Ag2Au2SeS (Pm) | GGA-PBEsol (remark: doubtful: the cell and its end members may not have kept one structure) | energy of mixing from AgAuS and AgAuSe in the P21/m structure: 4.307 meV/atom